First-principles data

crystal  space group  system  theory  thermoelectric power (TEP) at 300 K with doping of 1e+18 per cubic centimetre [uV/K]  thermoelectric power (TEP) at 300 K with doping of 1e+19 per cubic centimetre [uV/K]  thermoelectric power (TEP) at 300 K with doping of 1e+20 per cubic centimetre [uV/K]  thermoelectric power (TEP) at 300 K with doping of 1e+21 per cubic centimetre [uV/K]
Ge₈SeTe₇  No. 160  holes in the valence band  HSE06 + spin-orbit coupling  487  292  124  28